Simulation summary

[DFT (PBEsol)] Sr₃MoO₆ (space group R3̄, No. 148), K(Sr), substitution level 1/12: net spin moment of the cell = 1 μB, largest spin moment on one atom = 0.430 μB
[AM05] (100) La₂Zn₂In surface (space group P4/mbm, No. 127), thickness t = 14.4 Å: theoretical band gap = 0.00 eV
[HISS] CaCu₄In (space group F4̄3m, No. 216): density of states within about 0.4 eV of the Fermi level = 0.299 states/eV per atom
[DFT (PBEsol)] Co₄Pt₅Ni₄ (space group P1̄, No. 2), Fe(Co), substitution level 1/8: density of states within about 0.4 eV of the Fermi level = 1.159 states/eV per atom, spin polarisation near the Fermi level = -50.94 %, net spin moment of the cell = 24.3 μB, largest spin moment on one atom = 2.898 μB
[MACE-MPA-0 (machine-learned potential)] CoAl₄ (space group I4/mmm, No. 139), neutral Al(Co), 25-atom supercell, Co-rich conditions: formation energy = 1.96 eV
[HSE06 hybrid DFT] Hf₄AuSnN₂ (space group P6̄m2, No. 187): theoretical band gap = 0.00 eV
[r2SCAN+rVV10] Cu₄GaP₁₀ (space group R3m, No. 160), Li(Cu) (6-fold site), substitution level 1/8: density of states within about 0.4 eV of the Fermi level = 0.346 states/eV per atom
[DFT-LDA] (112̄0) CuZnOS surface (space group P3m1, No. 156), thickness t = 8.3 Å: work function = 6.00 eV